Ir1 Si2 Ti1 Y2 (P-4m2) | LDA | N(E) within ~0.2 eV of EF 1.144 states/eV per atom | largest atomic spin magnetic moment 0.000 Bohr magnetons
Ti4CoAl3 (Cm), +1% biaxial strain in the (001) plane | r²SCAN | N(E) within ~0.2 eV of EF 0.861 states/eV per atom | energy difference ΔE with respect to the unstrained lattice 1.641 meV atom⁻¹ | average in-plane stress (σxx + σyy)/2 (tensile > 0) 1.756 GPa
Ru2HfVN4 (R3m), on the lattice of Al2HfVN4 | v2-sregTM | N(E) within ~0.2 eV of EF 0.399 states/eV per atom
Mn3 Pd5 Pt2 (P4/mmm) | PBEsol | N(E) within ~0.2 eV of EF 0.824 states/eV per atom | spin polarization P close to the Fermi level 3.85 % | largest atomic spin magnetic moment 3.784 Bohr magnetons
Ag2 In1 Rh3 (P4/mmm) | PBEsol | N(E) within ~0.2 eV of EF 1.184 states/eV per atom | spin polarization P close to the Fermi level -22.97 % | largest atomic spin magnetic moment 0.710 Bohr magnetons
Hg2Cd2STe3 (Pmmm) | HSE06 | N(E) within ~0.2 eV of EF 0.201 states/eV per atom
Ba2 Ge4 Ni1 Pt1 Ru2 (P-4m2) | PBEsol | N(E) within ~0.2 eV of EF 0.382 states/eV per atom
Mo3 V1 (Fm-3m), at p = 7.5 GPa | r²SCAN | N(E) within ~0.2 eV of EF 0.501 states/eV per atom | Fermi-surface average of vF 6.866 10⁵ m/s
Fe2 Mn3 Pt1 (P-3m1), (0001) plane strained biaxially by -3.6% | LDA | N(E) within ~0.2 eV of EF 1.181 states/eV per atom | spin polarization P close to the Fermi level 51.51 % | largest atomic spin magnetic moment 2.386 Bohr magnetons
Ni2 Si1 Zr1 (P63/mmc) | SCAN (remark: doubtful: the differences between the cells may be largely numerical noise or rounding) | N(E) within ~0.2 eV of EF 0.673 states/eV per atom
Fe3 Sn1 (P63/mmc) | BLYP | N(E) within ~0.2 eV of EF 0.656 states/eV per atom | spin polarization P close to the Fermi level -11.13 % | largest atomic spin magnetic moment 2.178 Bohr magnetons [measured: ordered moment = 2.27 μB (D0_19, for Fe, 77 K)]
Cu1 N2 Na5 (I4/mmm), at p = 2 GPa | vdW-DF-C09 | N(E) within ~0.2 eV of EF 0.379 states/eV per atom
Ta2Cr3Cu (R-3m) | PBEsol | N(E) within ~0.2 eV of EF 0.992 states/eV per atom
infinite-layer LaNiO2, at p = 5 GPa | OFR2 | N(E) within ~0.2 eV of EF 0.256 states/eV per atom | Fermi-surface average of vF 4.298 10⁵ m/s | spin polarization P close to the Fermi level -15.03 % | largest atomic spin magnetic moment 0.638 Bohr magnetons
In4 Ir1 Sc5 (P4/mmm), (001) plane strained biaxially by +0.5% | SCAN+rVV10 | N(E) within ~0.2 eV of EF 0.739 states/eV per atom
Fe3Pt2Pd3 (P-4m2), +4.5% biaxial strain in the (001) plane | LDA | N(E) within ~0.2 eV of EF 0.979 states/eV per atom | spin polarization P close to the Fermi level -43.17 % | largest atomic spin magnetic moment 3.003 Bohr magnetons
Ge2 Nb1 Zr1 (P-6m2), at p = 5 GPa | v2-sregTM | N(E) within ~0.2 eV of EF 0.517 states/eV per atom | Fermi-surface average of vF 5.214 10⁵ m/s
Hf1 Ir6 Ta1 (Fm-3m) | WC | N(E) within ~0.2 eV of EF 0.536 states/eV per atom
Al1 La1 O6 Pt1 (P312) | OFR2 | N(E) within ~0.2 eV of EF 0.890 states/eV per atom
europium diselenide (EuSe2) (Immm) | PBEsol | N(E) within ~0.2 eV of EF 1.018 states/eV per atom | spin polarization P close to the Fermi level 94.40 % | largest atomic spin magnetic moment 6.287 Bohr magnetons | E − E(P4/nmm) 127.9 meV atom⁻¹
Pd3 Pt3 V2 (Fmmm) | optB88-vdW | N(E) within ~0.2 eV of EF 1.140 states/eV per atom | spin polarization P close to the Fermi level 79.82 % | largest atomic spin magnetic moment 1.345 Bohr magnetons
Cu1 Hf2 Ir1 Ti2 (P4/mmm) | r2SCAN-L | N(E) within ~0.2 eV of EF 0.466 states/eV per atom
Pt5 Ta1 (P-62m) | AM05 | N(E) within ~0.2 eV of EF 0.712 states/eV per atom
N1 Ni8 (Fm-3m) | PBEsol+SOC | N(E) within ~0.2 eV of EF 1.386 states/eV per atom | largest atomic spin magnetic moment 0.600 Bohr magnetons | max. abs. orbital moment on a single atom 0.063 Bohr magnetons
Y3Ru2In (P4/mmm), +2% uniaxial strain along [100] | v2-sregTM | N(E) within ~0.2 eV of EF 0.535 states/eV per atom
anti-CdI2-type dititanium oxide, [1-100] axis strained by -3%, remaining dimensions unchanged | GFN1-xTB (tight binding) | N(E) within ~0.2 eV of EF 2.159 states/eV per atom | Fermi-surface average of vF 0.810 10⁵ m/s | energy difference ΔE with respect to the unstrained lattice 8.848 meV atom⁻¹ | axial stress under uniaxial loading (tensile positive) -8.517 GPa
lead (Pb) (I4/mmm) | optB88-vdW | N(E) within ~0.2 eV of EF 0.565 states/eV per atom | Fermi-surface average of vF 13.07 10⁵ m/s | elastic tensor component C11 39.62 GPa | elastic tensor component C12 42.76 GPa | elastic tensor component C13 36.70 GPa | elastic tensor component C33 61.89 GPa
Mo1 N5 Ti3 V1 (R3m) | HSEsol | N(E) within ~0.2 eV of EF 0.366 states/eV per atom
Co2 S1 (Cmcm), at p = 6 GPa | r2SCAN+D3(BJ) | N(E) within ~0.2 eV of EF 0.809 states/eV per atom
Co4 P3 Sr1 (P4/mmm) | HSEsol | N(E) within ~0.2 eV of EF 0.249 states/eV per atom
Au1 Ni2 Sn4 (R-3m), at p = 8 GPa | BLYP | N(E) within ~0.2 eV of EF 0.348 states/eV per atom
ordered Hf0.5Zr0.25Ti0.25N (Pmmm) | MS1 | N(E) within ~0.2 eV of EF 0.352 states/eV per atom